r2SCAN-D4//PBE0-D3(BJ) run on gas-phase reaction SiH3Br → SiH2Br + H (remark: not checked against measurements) finished: ΔH_298K of reaction = 360.9 kJ mol⁻¹
r²SCAN run on P at the Σ3 (111)[1-10] symmetric tilt grain boundary in fcc Rh, one solute atom per 0.75 nm² (remark: not checked against measurements; the host has moments that may be an artifact) finished: FS segregation energy with the solute staying at the site exposed by cleavage, substitutional site in bulk Rh as zero (negative = bound) = -1.28 eV